r2SCAN+D4 gives monoclinic GaAl5In2Te2Se2S4 (Cm) (remark: doubtful: it includes the strain energy of another functional's geometry) a mixing energy relative to In2Al5GaTe4S4 and In2Al5GaSe4S4 in the Cm structure of 0.051 meV per atom. HSE06+D3 predicts that monoclinic GaAl5In2TeSe3S4 (Cm) has a mixing energy relative to In2Al5GaTe4S4 and In2Al5GaSe4S4 in the Cm structure of -0.193 meV per atom.